crystal; system; method; remark; result
gaseous SiMe2(NHMe); name: dimethyl(methylamido)silicon; binary-encounter-Bethe (BEB) theory on Hartree-Fock orbitals with an ωB97M-V threshold; not checked against measurements; "total electron-impact ionization cross section at 8 eV 0.341 Å²; total electron-impact ionization cross section at 10 eV 0.757 Å²; total electron-impact ionization cross section at 12 eV 1.27 Å²; total electron-impact ionization cross section at 15 eV 2.46 Å²; total electron-impact ionization cross section at 20 eV 5.68 Å²; total electron-impact ionization cross section at 30 eV 10.3 Å²"
Cu2O(100) with 5.6 bridging OH/nm² (model of native copper oxide); "reaction [C4H10O3P]* + Ru(tmm)(CO)3 → [C4H10O3P]Ru(tmm)(CO)2* + CO (Ru(tmm)(CO)3 = tricarbonyl(trimethylenemethane)ruthenium) at a full inhibitor layer of butylphosphonic acid (bound by BuPO3H2 + OH* → PC4H10O3* + H2O; 5.6 per nm²), 1.43 nm² surface unit cell"; rev-vdW-DF2//r2SCAN+rVV10; "not checked against measurements; from a constrained structure, not a true saddle"; "transition-state energy (relative to the separated reactants) 6.79 eV; activation barrier (from the adsorbed state) 7.11 eV"
amorphous Ga-Zn-O with Ga:Zn = 1:2; "Zn atom (bonded to 4 O; 2.49 Å from the defect) at interstitial H (charge -1; as a hydroxyl; nearest metals Zn at 2.5 Å, Zn at 2.7 Å, Zn at 2.8 Å, Ga at 2.9 Å and Ga at 3.0 Å)"; r2SCAN; "not checked against measurements; a learned potential made the glass; it may ionize in a larger cell; metals trap two of the electrons, and in HSE06 such forms are almost never as stable as charge +1; without the cell's charged background, about 0.2 eV higher per unit of positive charge; with the core hole its sign may differ"; "initial-state Zn 1s binding-energy shift (relative to its element's mean in the defect-free film) -0.17 eV; initial-state Zn 1s binding-energy shift (relative to the same atom without the defect) -0.14 eV"
the reaction CH3NC* → CH2NC* + H* on Cu(111); -; RPBE//rev-vdW-DF2; not checked against measurements; reaction energy (each species adsorbed separately) 0.85 eV
bare RuAl(110); "Cl atom (bonded to Zr, and to Ru of the surface; one of 4 alike) of intact adsorbed ZrCl4, coverage 1.00 per nm²"; PBEsol ΔSCF on r2SCAN+rVV10 geometries; not checked against measurements; core-level Cl 2p3/2 binding-energy shift (relative to Cl bonded to Zr in gaseous ZrCl4, after adding the adsorbate-free surface's work function) -2.61 eV
gaseous Ga(OEt)3; name: triethoxogallium; binary-encounter-Bethe (BEB) theory on Hartree-Fock orbitals with an ωB97M-V threshold; not checked against measurements; "total electron-impact ionization cross section at 70 eV 22.6 Å²; total electron-impact ionization cross section at 100 eV 22.6 Å²; total electron-impact ionization cross section at 200 eV 18.8 Å²; total electron-impact ionization cross section at 500 eV 11.5 Å²; total electron-impact ionization cross section at 1000 eV 7.13 Å²"
Ru(0001) with a quarter monolayer of atomic oxygen adsorbed at hcp hollows in a (2×2) arrangement; "C atom (in C6H6Mo; bonded to H, 2 C and Mo; one of 6 alike) of reacted Mo(C6H6)2 (split into C6H6Mo (on O and Ru) and C6H6 (with no bond to the surface)), surface coverage 0.99 nm⁻²"; PBEsol ΔSCF on r2SCAN+rVV10 geometries; "not checked against measurements; other products may be lower"; core-level C 1s binding-energy shift (relative to C bonded to H, 2 C and Mo in gaseous Mo(C6H6)2, after adding the adsorbate-free surface's work function) -0.16 eV
W(110) with Si on 1/4 of the lattice sites of the first layer; -; r2SCAN+rVV10; the added element's arrangement is assumed; d-band centre of top-layer W relative to the Fermi level -0.06 eV
hydroxylated α-cristobalite SiO2(101) (single silanols, 4.9 OH/nm²); "N atom (in C2H9N2Si; bonded to H, N and Si) of the adsorbed product of the step O-SiMe2(NMe2)* + N2H4 → O-SiMe2(NHNH2)* + HNMe2 (earlier: SiMe2(NMe2)2 binds at O-H and loses NMe2 as HNMe2), surface coverage 0.61 nm⁻²"; PBEsol ΔSCF on r2SCAN+rVV10 geometries; "not checked against measurements; the product may have lower forms"; core-level N 1s binding-energy shift (relative to N bonded to 2 H and N in gaseous N2H4) -0.94 eV
reaction C2F4(g) + e⁻ → C2F3(g) + F⁻(g); parent molecule: tetrafluoroethylene; r2SCAN-D4//ωB97X-D3(BJ); not checked against measurements; thermochemical threshold energy at 0 K 2.02 eV
amorphous In-Ga-Zn oxide (In:Ga:Zn = 3:2:1); "In atom (neighbours O at 2.02, 2.06, 2.15 and 2.17 Å; H at 2.40 Å; nearest metal In at 3.20 Å; 2.4 Å from the defect) at an O vacancy holding one H (charge 0; as H on metal; the missing O was bonded to 2 In, 1 Ga and 1 Zn; nearest metals Ga at 1.9 Å, In at 2.4 Å, Zn at 2.5 Å, In at 2.6 Å and In at 3.6 Å)"; LAK on r2SCAN geometries; "not checked against measurements; a learned potential made the glass; it may ionize in a larger cell; the isotropic part lacks core polarization; this form is never the stable one in HSE06"; "isotropic ¹¹⁵In hyperfine coupling 39.9 MHz; principal ¹¹⁵In hyperfine value (smallest in size) 32.8 MHz; principal ¹¹⁵In hyperfine value (middle in size) 33.9 MHz; principal ¹¹⁵In hyperfine value (largest in size) 53.0 MHz"
indium phosphide (InP); Zr_In center, charge +1, atom: In with 4 P at 2.55 to 2.60 Å, 4.2 Å from the defect; HSE06 ΔSCF on r2SCAN geometries; "such values missed their lab check, which had only other elements; one k-point can split like atoms by about 0.3 eV"; core-level In 3d binding-energy shift (relative to the perfect crystal) 0.29 eV